First-principles data

reaction SiH3N(CH3)2* → SiH2N(CH3)2* + H* on Si-terminated IrSi(011) (axes b < a < c) precovered with 3.8 PF3 per nm², cell cross-section 1.57 nm^2 / r2SCAN+rVV10//rev-vdW-DF2 (remark: the same calculation in rev-vdW-DF2 missed its lab check on clean surfaces' barriers; the layer rearranges into a higher form than its reference, and a lower one may exist) / activation barrier from the adsorbed reactant: 0.44 eV
reaction Ru(EtCp)(dmpd)* → Ru(CH3C(CH2)CHC(CH2)CH2)(EtCp)* + H* on Ru(10-15) precovered with 11.8 H per nm², 1.69 nm² cell, dmpd: 2,4-dimethylpentadienyl / RPBE//rev-vdW-DF2 (remark: the reactant is unbound in this method, so this means little) / activation barrier from the adsorbed reactant: 0.92 eV
reaction RhCl(CO)2* → RhCl(CO)* + CO* on Si-terminated MnP-type RhSi(011) (axes b < a < c) precovered with 7.6 I per nm², cell cross-section 1.58 nm^2 / rev-vdW-DF2 (remark: this method missed its lab check on clean surfaces' barriers; the layer rearranges into a higher form than its reference, and a lower one may exist) / activation barrier from the adsorbed reactant: 1.08 eV / energy of the transition state relative to the gas-phase reactant: -0.23 eV
the reaction MoO2Br2* → MoO2Br* + Br* on Mo(321) precovered with 6.3 Br per nm², 1.11 nm² cell / optB88-vdW//rev-vdW-DF2 (remark: the same calculation in rev-vdW-DF2 missed its lab check on clean surfaces' barriers; the layer rearranges into a higher form than its reference, and a lower one may exist; the saddle has no imaginary mode on a rigid slab) / activation barrier from the adsorbed reactant: 0.38 eV